- Li2 O9 Tc2 Ti2 in P$\bar{3}$c1: DFT-r2SCAN theoretical density 4.87 g/cm^3, cohesive energy E$_{c}$ 5.80 eV per atom
- Br2 Cs1 Mn2 Sb1 in P222: DFT-r2SCAN theoretical density 4.27 g/cm^3, energy above the lowest-energy combination of other phases 71 meV per atom, cohesive energy E$_{c}$ 3.09 eV per atom
- Cr2 O11 Ru2 in P$\bar{1}$: r2SCAN+U+rVV10 theoretical density 4.09 g/cm^3, energy above the lowest-energy combination of other phases 105 meV per atom
- P3 Re2 Ru1 Zn2 in Pm: r2SCAN+rVV10 theoretical density 10.07 g/cm^3, energy above the lowest-energy combination of other phases 95 meV per atom, cohesive energy E$_{c}$ 4.89 eV per atom, DOS at E$_{F}$ 0.25 per eV per atom
- Al1 Hf2 Li2 Pt1 Rh1 Sn1 in R3m: DFT-r2SCAN theoretical density 10.58 g/cm^3, energy above the lowest-energy combination of other phases -6 meV per atom, cohesive energy E$_{c}$ 5.09 eV per atom
- Al1 Li1 O8 Sc4 in P6$_{3}$mc, nonmagnetic calculation: r2SCAN+U theoretical density 3.63 g/cm^3
- Co2 N5 Ta1 Zr2 in P$\bar{3}$m1: DFT-r2SCAN theoretical density 7.90 g/cm^3, energy above the lowest-energy combination of other phases 160 meV per atom, cohesive energy E$_{c}$ 6.30 eV per atom
- Pd7Pt6Cu19 in Fm-3m: DFT-r2SCAN theoretical density 12.45 g/cm^3, energy above the lowest-energy combination of other phases 11 meV per atom